First-principles data

With DFT (PBEsol), we obtain for a neutral nitrogen interstitial (Nᵢ) in HfZr₃V₂N₆ in P1̄, no. 2 (24 atoms per supercell) (remark: doubtful: it relaxed to a cell whose proportions differ from the given one's by over 8%) a D(E) averaged from about 0.4 eV below to about 0.4 eV above E_F of 0.368 states/eV per atom.

With r2SCAN+rVV10, we obtain for Zr₃Ti₃NiSb₂ in P31m, no. 157 a D(E) averaged from about 0.4 eV below to about 0.4 eV above E_F of 0.884 states/eV per atom.

With r2SCAN meta-GGA, we obtain for SrCuMnTe3 in P21/m a D(E) averaged from about 0.4 eV below to about 0.4 eV above E_F of 0.479 states/eV per atom, a degree of spin polarisation around E_F of 66.91 % and a max. atomic spin moment m_s of 4.327 Bohr magnetons.

Calculations on a germanium dopant on a gallium site (GeGa) (site 3 of 3) in Ba₂MgGa₄Al₃ in C222, no. 21 (substituted fraction x = 1/12) with DFT (PBEsol) yield a D(E) averaged from about 0.4 eV below to about 0.4 eV above E_F of 0.290 states/eV per atom.

With DFT-LDA, we obtain for Sb substituting for S (site 2 of 4) in Ta2WMoS8 in P-6m2 (12.5% Sb) a D(E) averaged from about 0.4 eV below to about 0.4 eV above E_F of 0.489 states/eV per atom.

With r2SCAN meta-GGA, we obtain for an iridium dopant on an aluminum site (IrAl) in Co₂AlSi₂ in P3̄m1, no. 164 (substituted fraction x = 1/6) a D(E) averaged from about 0.4 eV below to about 0.4 eV above E_F of 0.443 states/eV per atom.

Calculations on a gold dopant on a rhodium site (AuRh) in ScTiRh in P4/nmm, no. 129 (substituted fraction x = 1/8) with HSE06 hybrid DFT yield a D(E) averaged from about 0.4 eV below to about 0.4 eV above E_F of 0.554 states/eV per atom.

Calculations on an iron dopant on a nickel site (FeNi) in NiAgAl₂ in P4/mmm, no. 123 (substituted fraction x = 1/8) with r2SCAN+rVV10 yield a D(E) averaged from about 0.4 eV below to about 0.4 eV above E_F of 0.268 states/eV per atom, a degree of spin polarisation around E_F of -3.44 % and a max. atomic spin moment m_s of 1.688 Bohr magnetons.

Calculations on CaAu₂ in Imma, no. 74 with BEEF-vdW yield a D(E) averaged from about 0.4 eV below to about 0.4 eV above E_F of 0.329 states/eV per atom.

Calculations on a sulfur dopant on a tellurium site (STe) (site 1 of 3) in Pt₂Te₃ in R3̄m, no. 166 (4.17% S doping) with r2SCAN meta-GGA yield a D(E) averaged from about 0.4 eV below to about 0.4 eV above E_F of 0.306 states/eV per atom.

Calculations on a calcium dopant on a strontium site (CaSr) (site 1 of 2) in Sr₈AsP₅ in I4̄, no. 82 (12.5% Ca doping) with DFT (PBEsol) yield a D(E) averaged from about 0.4 eV below to about 0.4 eV above E_F of 0.811 states/eV per atom.

Calculations on Ni₂GaO₄ in I4₁/amd, no. 141 with DFT (PBEsol) yield a D(E) averaged from about 0.4 eV below to about 0.4 eV above E_F of 0.468 states/eV per atom, a degree of spin polarisation around E_F of 85.95 % and a max. atomic spin moment m_s of 1.176 Bohr magnetons.

With r2SCAN meta-GGA, we obtain for gallium at a substitutional site (GaNi) in face-centered cubic Ni (substituted fraction x = 1/27) a D(E) averaged from about 0.4 eV below to about 0.4 eV above E_F of 1.159 states/eV per atom, a degree of spin polarisation around E_F of -70.13 %, a net μ_spin per cell of 16.88 Bohr magnetons and a max. atomic spin moment m_s of 0.754 Bohr magnetons.

With DFT (PBEsol), we obtain for a cobalt dopant on a copper site (CoCu) in FeCu₂Al₄ in I4/mmm, no. 139 (25% Co doping) a D(E) averaged from about 0.4 eV below to about 0.4 eV above E_F of 0.532 states/eV per atom, a degree of spin polarisation around E_F of -2.91 %, a net μ_spin per cell of 0.433 Bohr magnetons and a max. atomic spin moment m_s of 0.472 Bohr magnetons.

Calculations on Ag substituting for Zn in Y2CuZnAs2O2 in P-4m2 (1 in 4) with HSE06 hybrid DFT yield a D(E) averaged from about 0.4 eV below to about 0.4 eV above E_F of 0.165 states/eV per atom.

Calculations on Mo3Co3Al2 in R32 with r2SCAN meta-GGA yield a D(E) averaged from about 0.4 eV below to about 0.4 eV above E_F of 0.849 states/eV per atom.